First-principles data

1. Ag8CuSn2 (C2/m): r2SCAN average distance between Ag and its 9 nearest neighbours 2.917 Å